{"compound": "Bi2AuK5", "space_group": "R-3m, rhombohedral", "method": "r²SCAN", "m_e* [m_0]": 0.17}
{"compound": "Cd3Sn2SeTe4", "space_group": "Cm, monoclinic", "method": "AM05", "remark": "doubtful", "m_e* [m_0]": 0.96}
{"compound": "C2H10N2Se5", "space_group": "P2_12_12, orthorhombic", "method": "HSE06+D3(BJ)", "m_e* [m_0]": 1.33}
{"compound": "Zn5CdSe4Te2", "space_group": "P31m, trigonal", "system": "+0.8% biaxial strain in the (0001) plane", "method": "LDA", "m_e* [m_0]": 0.08}
{"compound": "La2CI2", "space_group": "P-3m1, trigonal", "method": "r²SCAN+rVV10", "m_e* [m_0]": 0.56}
{"compound": "GeSb4S7", "space_group": "P-3m1, trigonal", "method": "HSE06", "m_e* [m_0]": 0.22}
{"compound": "PbZr2SrBa2O9", "space_group": "P-3m1, trigonal", "method": "SCAN", "m_e* [m_0]": 0.65}
{"compound": "HfPbN2O8", "space_group": "P-3, trigonal", "method": "HSE06", "m_e* [m_0]": 0.81}